Task: estimate the r2SCAN meta-GGA result for rhombohedral V2Os3Si2 [R3m].
Answer: plasma frequency 0.49 eV, root-mean-square Fermi velocity 1.79 ×10⁵ m/s, product of resistivity and mean free path 403 ×10⁻¹⁶ Ω m², lowest free-carrier plasma energy 0.42 eV, Drude plasma energy (maximum over directions) 0.52 eV and resistivity scaling figure of merit ρλ for the best axis 347 ×10⁻¹⁶ Ω m²

Q: What does r2SCAN meta-GGA give for orthorhombic TiPd8Al2 [Immm]?
A: The plasma frequency is 3.90 eV, the root-mean-square Fermi velocity is 4.47 ×10⁵ m/s, the product of resistivity and mean free path is 16.3 ×10⁻¹⁶ Ω m², the lowest free-carrier plasma energy is 3.41 eV, the Drude plasma energy (maximum over directions) is 4.28 eV and the resistivity scaling figure of merit ρλ for the best axis is 15.0 ×10⁻¹⁶ Ω m².

Q: What does r2SCAN meta-GGA give for monoclinic Pd8Bi2As [C2/m]?
A: The plasma frequency is 4.04 eV, the root-mean-square Fermi velocity is 4.86 ×10⁵ m/s, the product of resistivity and mean free path is 15.6 ×10⁻¹⁶ Ω m², the lowest free-carrier plasma energy is 3.12 eV, the Drude plasma energy (maximum over directions) is 4.46 eV and the resistivity scaling figure of merit ρλ for the best axis is 12.7 ×10⁻¹⁶ Ω m².

Q: What does r2SCAN meta-GGA give for tetragonal MgPt7Ge2 [I4/mmm]?
A: The plasma frequency is 3.84 eV, the root-mean-square Fermi velocity is 4.26 ×10⁵ m/s, the product of resistivity and mean free path is 16.5 ×10⁻¹⁶ Ω m², the lowest free-carrier plasma energy is 3.60 eV, the Drude plasma energy (maximum over directions) is 3.95 eV and the resistivity scaling figure of merit ρλ for the best axis is 16.2 ×10⁻¹⁶ Ω m².

Task: estimate the r2SCAN meta-GGA result for tetragonal KCu2Se2 [I4/mmm].
Answer: plasma frequency 2.64 eV, root-mean-square Fermi velocity 3.33 ×10⁵ m/s, product of resistivity and mean free path 24.4 ×10⁻¹⁶ Ω m², lowest free-carrier plasma energy 1.21 eV, Drude plasma energy (maximum over directions) 3.12 eV and resistivity scaling figure of merit ρλ for the best axis 17.7 ×10⁻¹⁶ Ω m²

Task: estimate the r2SCAN meta-GGA result for tetragonal Sc3ZnIn2 [P4/mmm].
Answer: plasma frequency 2.87 eV, root-mean-square Fermi velocity 3.87 ×10⁵ m/s, product of resistivity and mean free path 27.9 ×10⁻¹⁶ Ω m², lowest free-carrier plasma energy 1.48 eV, Drude plasma energy (maximum over directions) 3.35 eV and resistivity scaling figure of merit ρλ for the best axis 20.9 ×10⁻¹⁶ Ω m²

Task: estimate the r2SCAN meta-GGA result for tetragonal Ir4Zn2GaGe [P4/mmm].
Answer: plasma frequency 5.59 eV, root-mean-square Fermi velocity 10.2 ×10⁵ m/s, product of resistivity and mean free path 17.9 ×10⁻¹⁶ Ω m², lowest free-carrier plasma energy 5.50 eV, Drude plasma energy (maximum over directions) 5.63 eV and resistivity scaling figure of merit ρλ for the best axis 17.9 ×10⁻¹⁶ Ω m²

Q: What does r2SCAN meta-GGA give for Y3Rh2PtZn3 [P-62m]?
A: The plasma frequency is 3.96 eV, the root-mean-square Fermi velocity is 4.42 ×10⁵ m/s, the product of resistivity and mean free path is 15.0 ×10⁻¹⁶ Ω m², the lowest free-carrier plasma energy is 3.58 eV, the Drude plasma energy (maximum over directions) is 4.63 eV and the resistivity scaling figure of merit ρλ for the best axis is 10.7 ×10⁻¹⁶ Ω m².

Task: estimate the r2SCAN meta-GGA result for hexagonal HfNi3Ga2 [P63/mmc].
Answer: plasma frequency 4.06 eV, root-mean-square Fermi velocity 3.66 ×10⁵ m/s, product of resistivity and mean free path 11.9 ×10⁻¹⁶ Ω m², lowest free-carrier plasma energy 3.11 eV, Drude plasma energy (maximum over directions) 4.46 eV and resistivity scaling figure of merit ρλ for the best axis 10.6 ×10⁻¹⁶ Ω m²

Task: estimate the r2SCAN meta-GGA result for PdV3S6 [P-1].
Answer: plasma frequency 1.16 eV, root-mean-square Fermi velocity 1.70 ×10⁵ m/s, product of resistivity and mean free path 69.0 ×10⁻¹⁶ Ω m², lowest free-carrier plasma energy 0.84 eV, Drude plasma energy (maximum over directions) 1.38 eV and resistivity scaling figure of merit ρλ for the best axis 54.1 ×10⁻¹⁶ Ω m²

Q: What does r2SCAN meta-GGA give for tetragonal SrLa3In4 [P4/mmm]?
A: The plasma frequency is 3.33 eV, the root-mean-square Fermi velocity is 4.66 ×10⁵ m/s, the product of resistivity and mean free path is 23.2 ×10⁻¹⁶ Ω m², the lowest free-carrier plasma energy is 3.21 eV, the Drude plasma energy (maximum over directions) is 3.57 eV and the resistivity scaling figure of merit ρλ for the best axis is 21.0 ×10⁻¹⁶ Ω m².

Task: estimate the r2SCAN meta-GGA result for tetragonal NiAl5 [I4/mcm].
Answer: plasma frequency 4.37 eV, root-mean-square Fermi velocity 7.06 ×10⁵ m/s, product of resistivity and mean free path 19.2 ×10⁻¹⁶ Ω m², lowest free-carrier plasma energy 3.85 eV, Drude plasma energy (maximum over directions) 5.25 eV and resistivity scaling figure of merit ρλ for the best axis 13.7 ×10⁻¹⁶ Ω m²

Q: What does r2SCAN meta-GGA give for orthorhombic Zn5Ga [Amm2]?
A: The plasma frequency is 8.38 eV, the root-mean-square Fermi velocity is 13.3 ×10⁵ m/s, the product of resistivity and mean free path is 10.0 ×10⁻¹⁶ Ω m², the lowest free-carrier plasma energy is 7.23 eV, the Drude plasma energy (maximum over directions) is 9.75 eV and the resistivity scaling figure of merit ρλ for the best axis is 8.12 ×10⁻¹⁶ Ω m².

Task: estimate the r2SCAN+U result for monoclinic Mn2O3F [C2].
Answer: plasma frequency 0.79 eV, root-mean-square Fermi velocity 1.73 ×10⁵ m/s, product of resistivity and mean free path 157 ×10⁻¹⁶ Ω m², lowest free-carrier plasma energy 0.61 eV, Drude plasma energy (maximum over directions) 0.98 eV and resistivity scaling figure of merit ρλ for the best axis 93.7 ×10⁻¹⁶ Ω m²

Q: What does r2SCAN meta-GGA give for tetragonal Hf2ZrInB [P4/mmm]?
A: The plasma frequency is 3.58 eV, the root-mean-square Fermi velocity is 4.41 ×10⁵ m/s, the product of resistivity and mean free path is 17.2 ×10⁻¹⁶ Ω m², the lowest free-carrier plasma energy is 3.57 eV, the Drude plasma energy (maximum over directions) is 3.61 eV and the resistivity scaling figure of merit ρλ for the best axis is 17.0 ×10⁻¹⁶ Ω m².

Task: estimate the r2SCAN meta-GGA result for orthorhombic Zr6Rh5Pd [Immm].
Answer: plasma frequency 4.89 eV, root-mean-square Fermi velocity 4.68 ×10⁵ m/s, product of resistivity and mean free path 10.1 ×10⁻¹⁶ Ω m², lowest free-carrier plasma energy 4.23 eV, Drude plasma energy (maximum over directions) 5.87 eV and resistivity scaling figure of merit ρλ for the best axis 7.06 ×10⁻¹⁶ Ω m²